Formula & Space group & Method & Theoretical electronic band gap [eV] \\
\hline
Ni3Cu & P4/mmm & mBEEF & 0.00 \\